orthorhombic Pbcn HfO₂, coherent with the (001) plane of the polar phase at 0% biaxial strain, in its own most stable orientation
functional: HSE06 on r2SCAN+rVV10 geometries
remark: not checked against measurements
energy relative to the polar o-phase (Pca2_1) film: 7.4 meV per formula unit